| Compound | System | Functional | Remark | Result |
|---|---|---|---|---|
| hydroxylated monoclinic ZrO2(-111), with 4.5 bridging OH per nm² | band of the O-H stretch of hydrogen-bonded OH bonded to two Zr (one mode per cell) at the reacting site before the step O-HfCl3* + H2O → O-HfCl2(OH)* + HCl (earlier: HfCl4 binds at O-H and loses Cl as HCl), 1.3 nm² cell | r2SCAN+rVV10 | such values missed their lab check in r2SCAN+rVV10; rough for a hydrogen-bonded group | ν_anh (Morse estimate) 3422 1/cm |
| a-Ga-Zn-O (cation ratio Ga:Zn = 5:1) | O atom (bonded to 2 Ga and 1 Zn; 3.39 Å from the defect) at an O vacancy holding two H (charge 0; as two H on metals; the missing O was bonded to 3 Ga; nearest metals Ga at 1.9 Å, Ga at 2.1 Å, Ga at 2.6 Å, Ga at 3.0 Å and Ga at 3.4 Å) | r2SCAN meta-GGA | such values missed their lab check; a learned potential made the glass | ¹⁷O QCC (C_Q) 4.53 MHz; EFG tensor asymmetry 0.39 |
| AlCl3(ads) → AlCl2(ads) + Cl(ads) over Cp-precovered (3.7 per nm²) Al/Ni-terminated NiAl(110) | 1.64 nm² of surface per periodic cell | harmonic transition-state theory on r2SCAN+rVV10//rev-vdW-DF2 | the same calculation in rev-vdW-DF2 missed its lab check on clean surfaces' barriers; an adsorbed state may be short-lived; the saddle has no imaginary mode on a rigid slab; may be too fast, as any rise to the separated fragments isn't counted | base-10 logarithm of the forward reaction rate constant in s⁻¹ at 200 °C 0.6; base-10 logarithm of the forward reaction rate constant in s⁻¹ at 300 °C 2.5; base-10 logarithm of the forward reaction rate constant in s⁻¹ at 400 °C 3.9 |
| HfO2 in the tetragonal P42/nmc phase with 9.38% yttrium and 9.38% vanadium substitution on the cation sublattice | 0 GPa, Hf26Y3V3O64 quasirandom supercell, single configuration | DFT (PBEsol) | not checked against measurements | shortest cell edge in the pseudocubic setting 5.062 Å; intermediate axis length of the pseudocubic unit cell 5.092 Å; longest pseudocubic axis 5.172 Å |
| amorphous Ta2O5 surface with OH at an areal density of 4.7 nm⁻² | N atom (in C4H13N2OTi; bonded to 2 C and Ti) of the adsorbed product of the step O-Ti(NMe2)3* + H2O → O-Ti(NMe2)2(OH)* + HNMe2 (earlier: Ti(NMe2)4 binds at O-H and loses NMe2 as HNMe2), surface concentration Γ = 0.79 nm⁻² | PBEsol ΔSCF on r2SCAN+rVV10 geometries | not checked against measurements; one small patch, and a learned potential made the glass; the surface is metastable, as it has a lower form; the product may have lower forms | N 1s XPS chemical shift vs. N bonded to 2 C and Ti in gas-phase Ti[N(CH3)2]4 0.03 eV |
| interstitial H near the interface of SiO2 on Si(001) | 0.5 Å into the Si from interface 1, bonded to 2 Si at charge +1, bonded to 1 Si at charge -1 | HISS | one site in one model; its depth differs with its charge; the same calculation in HSE06 missed its lab check | effective correlation energy U for defect charge q = 0 0.22 eV |
| 4H-SiC | S atom occupying a C lattice site adjacent to a Si-site vacancy, 4H polytype, charge -1, spin 1/2, on the hexagonal site of C and the quasi-cubic site of Si, about C1 symmetry, nucleus: S with 3 Si at 2.16 to 2.18 Å, part of the defect, 3.02 Å from the atom with the most spin | HSE06 hybrid DFT | the isotropic part lacks core polarization | isotropic ³³S hyperfine constant 7.99 MHz; ³³S axial hyperfine coupling constant b (where A∥ = a + 2b) 1.71 MHz |
| clean (111) surface of iridium | C atom (bonded to 3 H and N; C-N 1.44 Å) of intact adsorbed Al(NMe2)3, surface concentration Γ = 0.98 nm⁻² | r2SCAN ΔSCF on r2SCAN+rVV10 geometries | not checked against measurements | core-level C 1s binding-energy shift (relative to C bonded to 3 H and N in gaseous Al(NMe2)3, after adding the adsorbate-free surface's work function) -0.82 eV; initial-state part of the C 1s shift (relative to C bonded to 3 H and N in gaseous Al(NMe2)3, after adding the adsorbate-free surface's work function) 0.89 eV; final-state (screening) part of the C 1s shift (relative to C bonded to 3 H and N in gaseous Al(NMe2)3, after adding the adsorbate-free surface's work function) -1.71 eV |
| ZnEt2 adsorbed on β-Si3N4(10-10) with 4.5 NH2 and 4.5 NH per nm² | associative (non-dissociative) adsorption at 0.76 nm⁻² | r2SCAN+rVV10 | - | adsorbate net charge from Bader analysis -0.10 e; vacuum level shift ΔE_vac due to adsorption 0.19 eV |
| amorphous 1:1:4 indium-gallium-zinc oxide | O atom (neighbours Ga at 1.94 Å (which has 4 O), Ga at 1.97 Å (4 O), Zn at 2.05 Å (4 O), In at 2.28 Å (6 O); 3.81 Å from the defect) at an O vacancy with one H 3.6 Å away (charge -1; as H on metal; the missing O was bonded to 2 In and 2 Zn; the metals nearest to the vacant site are In at 1.8 Å, In at 2.1 Å, Zn at 2.3 Å, Zn at 2.4 Å and In at 3.5 Å) | r2SCAN ΔSCF | not checked against measurements; a learned potential made the glass; it may ionize in a larger cell; metals trap two of the electrons, and in HSE06 such forms are almost never as stable as charge +1; without the cell's charged background, about 0.2 eV higher per unit of positive charge | oxygen 1s core-level binding energy minus its mean value in the film without defects 0.39 eV |
| SiO2(101) (α-cristobalite, 4.9 single silanols/nm²) | band of the In-O stretch of O bonded to Hf and In (one mode per cell) at the reacting site after the step Hf-O-H* + InMe3 → Hf-O-InMe2* + CH4 (earlier: HfCl4 binds at O-H and loses Cl as HCl, then H2O replaces the grafted group's Cl with OH, releasing HCl (three times)), cell covering 1.6 square nanometres | DFT (PBEsol) | not checked against measurements; noisy force constants; the product may have lower forms; less sure, as it couples to atoms that were held; rough, from few k-points | IR intensity per cell summed over both in-plane directions 120 km/mol |
| m-HfO2 | Sc atom occupying a Hf lattice site adjacent to an interstitial Li atom, charge 0, atom: Sc with 7 O at 2.07 to 2.37 Å and 1 Li at 2.36 Å, part of the defect | HSE06 ΔSCF on r2SCAN geometries | such values missed their lab check, which had only other elements | Sc 2p BE shift referenced to the scandium-on-hafnium defect with charge -1 0.15 eV |
| interstitial H near the interface of Al2SiO5 on GaN(0001) | 3.9 Å into the GaN from interface 1, the Ga face, (0001), of GaN against Al2SiO5, bonded to 1 N at charge +1, bonded to 3 Ga at charge -1 | r2SCAN meta-GGA | one site in one model; shallow levels aren't counted; its depth differs with its charge | q(E_F = E_VBM), GaN 1 e; charge state with the lowest formation energy for E_F at the CBM of GaN -1 e |
| amorphous HfOF2 | reaction Hf* + F* + C2H6(g) → Hf(C2H5)* + HF(g) at a top Hf atom (originally bonded to 6 F), simulation cell with a 1.39 nm² cross-section parallel to the surface | RPBE//r2SCAN+rVV10 | not checked against measurements; a state may be metastable; one site of one small amorphous model | ΔE of ligand uptake 2.54 eV |
| monolayer AgAlP2Se6 in the CuInP2S6 structure | relaxed from a polar start, dipole up | DFT (PBEsol) | the same calculation in r2SCAN+rVV10 missed its lab check; it has no polar well | mobile-cation height above the midplane 0.000 Å |
| a-Ga-Zn-O (cation ratio Ga:Zn = 1:2) | Zn atom (bonded to 4 O; 4.00 Å from the defect) at an O vacancy holding one H (charge -1; as H on metal; the missing O was bonded to 1 Ga and 2 Zn; nearest metals Zn at 1.4 Å, Ga at 1.6 Å, Zn at 2.3 Å, Zn at 3.2 Å and Zn at 3.3 Å) | r2SCAN meta-GGA | not checked against measurements; a learned potential made the glass; metals trap two of the electrons, and in HSE06 such forms are almost never as stable as charge +1; without the cell's charged background, about 0.2 eV higher per unit of positive charge; with the core hole its sign may differ | initial-state Zn 1s binding energy relative to the average for zinc in the defect-free film -0.23 eV; initial-state Zn 1s core-level binding energy shift relative to the same atom in the defect-free structure 0.09 eV |